Calculated properties

gaseous GaF2Br, name: bromodifluorogallium; ωB97M-V//ωB97X-D3(BJ); vertical ionization energy: 11.84 eV
La in place of Zr paired with a vacancy of O at the 180° domain wall on (100) in polar orthorhombic (Pca21) ZrO2, with the tetragonal pattern kept and the polar layers in register, charge +1, defect at (0, 0, 0) and (0.25, -0.25, 0.25) of the non-polar parent's cell, 3-fold O site, one defect per 51 Å² of wall; r2SCAN on r2SCAN+rVV10 geometries (remark: not checked against measurements; the defect changes its form as the wall passes; the defect's form is only metastable; uncorrected for its images' field, which can attract the wall); absolute energy difference between the two domains: 0.398 eV
rutile SnO2 [P42/mnm], Bi on Sn's site, charge +1, atom: Sn with 6 O at 2.05 to 2.09 Å, 3.2 Å from the defect; PBEsol ΔSCF on r2SCAN geometries (remark: such values missed their lab check, which had only other elements); change in tin 3d binding energy from its perfect-crystal value: 0.39 eV
CuAl [C2/m, No. 12], (100) face, outer planes as cut: Cu/Cu/Al/Al at depths of 0.0/0.2/1.0/1.3 Å, axes: 12.1 × 4.1 × 6.9 Å; RPBE//rev-vdW-DF2 (remark: not checked against measurements); γ_surf (at mid-range chemical potentials): 1.64 J m-2
orthorhombic Hf0.5Zr0.5O2 MIM structure (W(001) electrodes, O excess of 6.0 atoms/nm²), W atom (bonded to 2 O at 2.13 to 2.17 Å, 1 Cl at 2.44 Å and 7 W at 2.62 to 3.27 Å; bonded to the added Cl; in the electrode's outer plane that the polarization points towards) at Cl on O's site (1.5 Å into the orthorhombic Hf0.5Zr0.5O2 from the electrode's outer plane that the polarization points towards) in a stack; r2SCAN ΔSCF (remark: atoms' shifts narrowly missed their lab check; one small model of the interface; the stack has a lower, rebuilt form; includes a wider rearrangement of the stack); W 4f chemical shift relative to the same atom in the absence of the defect: -0.20 eV
hafnon (hafnium orthosilicate), oxygen vacancy defect, charge -3, spin 1/2, about Cs symmetry, nucleus: O with 1 Si at 1.77 Å and 2 Hf at 2.09 to 2.20 Å, 3.76 Å from the atom with the most spin; r2SCAN on HSE06 geometries (remark: the state is in doubt); nuclear quadrupole coupling constant of ¹⁷O: -2.86 MHz; spin-up minus spin-down electron count in the atom's Voronoi cell: 0.015 electrons
Pca2₁ ZrO2 with 3.12% Mg on cation sites, compensated by vacancies on 1.56% of O sites, ε = 0% (biaxial), (001) film, Zr31MgO63 SQS supercell, uniform P reversal, oxygen moving across the cation planes via a Pbcm structure; r²SCAN (remark: not checked against measurements); switching barrier E_b: 138.6 meV per formula unit; ΔE(reversed − initial), same dopant site occupancy: 0.0 meV per formula unit; switched charge density along c divided by two (P_s): 66.9 μC/cm2
monoclinic HfO2 [P21/c], Sn on Hf's site, neutral; HSE; on-site force constant of Sn along the softest direction: 20.5 eV/Å²; on-site IFC of Sn (intermediate axis): 24.6 eV/Å²; maximum principal value of the onsite force-constant tensor Φ_ii of the tin atom: 26.2 eV/Å²
CH3CH2C(ads) → CH3CHC(ads) + H(ads) on the Ir(211) surface; RPBE//rev-vdW-DF2; activation energy (E_a) relative to the adsorbed reactant state: 0.58 eV
the gas-phase reaction BCl2(NEt2) → BCl2 + NEt2; a collision-limit estimate on ωB97M(2)//PBE0-D3(BJ) (remark: not checked against measurements); upper bound on log10(k∞/s⁻¹) at 200 °C: -38.3; upper bound on log10(k∞/s⁻¹) at 300 °C: -28.1; upper bound on log10(k∞/s⁻¹) at 400 °C: -21.0
gas-phase dissociative ionization e⁻ + TaF4(OSiMe3) → TaF3(OSiMe3) + F⁺ + 2 e⁻; PBE0-D3(BJ)//ωB97X-D3(BJ) (remark: not checked against measurements); thermochemical onset at 0 K: 23.43 eV
H_i near the a-ZrO2/a-Al2O3 interface, host a-ZrO2, depth from interface 2: 5.8 Å, bonded neighbors: 1 O at q = +1, 2 Zr at q = -1; r²SCAN (remark: one site in one model; a metastable level in HSE06; the H stays a proton, with its electrons on the stack's own atoms; the same calculation in HSE06 missed its lab check); (0/-1) charge transition level above the VBM of amorphous ZrO2: 2.52 eV
bare copper(111), reaction HfI4 → HfI3* + I* at a full inhibitor layer of 3-hexyne (bound by hexyne → C6H9* + ½ H2; 2.7 per nm²), less one molecule per cell,, cell footprint 1.48 nm², gas pressure set to 10 Pa; transition-state theory on optB88-vdW//r2SCAN+rVV10 (remark: not checked against measurements; the inhibitors move aside, over an unknown barrier; with estimated vibrations); Arrhenius activation energy E_a with the adsorbed state as initial state, T = 250 °C: 0.10 eV; decadic logarithm of the rate coefficient in s⁻¹ for reaction out of the adsorbed state at 250 °C: 12.2; base-10 logarithm of the reverse rate coefficient in s⁻¹ at 250 °C: 9.0; log10 of the fraction of impinging molecules that react at 250 °C: 0.0
GaAs (gallium(III) arsenide), gallium vacancy defect next to gallium-site germanium, in the lowest-lying minimum on its diffusion path; r²SCAN (remark: this method missed its lab check); lowest principal value of the defect elastic dipole, q = -2, Fermi energy at the valence-band maximum (expansion positive): -6.9 eV; elastic dipole tensor, middle principal component, q = -2, E_F at VBM, positive if the defect expands the lattice: -6.6 eV; maximum eigenvalue of the elastic dipole tensor P_ij for q = -2 and E_F = E_VBM (positive = expansive): -6.1 eV
amorphous Si2N2O surface with 1.7 NH2/nm², 3.4 OH/nm² and 3.4 NH/nm², etch step (*NH)(*O)SiF2 + H2O(g) → (*O)SiF2(OH) + *NH2 (H2O breaking the Si-N back bond; once the site has reacted with 1 HF), at the Si that starts bonded to F at 1.58, F at 1.60, O at 1.62 and N at 1.68 Å, whose 1.68 Å bond breaks, 1.18 nm² cell; HSE06-D3(BJ)//r2SCAN+rVV10 (remark: one patch of a glass that a learned potential made; one site of one small amorphous model; the surface is metastable, as it has a lower form); theoretical E_g of the thin slab before reaction, surface states included: 5.14 eV; slab HOMO energy vs. vacuum before the reaction step: -6.16 eV; lowest unoccupied orbital energy of the initial slab on the absolute vacuum scale: -1.03 eV
TaReSi [Ima2, No. 46], at the r2SCAN equilibrium geometry, lattice constants ordered c < a < b; PBEsol + Boltzmann transport with a constant mean free path (remark: the same calculation in r2SCAN missed its lab check); low-field Hall coefficient R_0 for H ∥ a at T = 295 K: 12.0 ×10⁻¹⁰ m³/C; ordinary low-field Hall coefficient R_H for B ∥ b at 295 K (negative for electrons): -7.55 ×10⁻¹⁰ m³/C; ordinary weak-field Hall coefficient at 295 K with the field along the c axis (negative for electron-like carriers): 3.52 ×10⁻¹⁰ m³/C; low-field ordinary Hall constant at 295 K, averaged over field directions (positive if hole-like): 2.66 ×10⁻¹⁰ m³/C